Compound; Symmetry; System; Method; Result
CuNiLaCa; Amm2; -3% axial strain in the [001] direction; DFT (PBEsol); volume per atom 22.0 Å³/atom
AlPd; P213; under biaxial strain of +2% in the (001) plane; optB88-vdW; "density of states N(E) averaged over approximately E_F ± 0.2 eV 0.275 states/eV per atom; total energy per atom referenced to zero strain 8.334 meV/atom; average in-plane normal stress (+ tensile, − compressive) 4.406 GPa"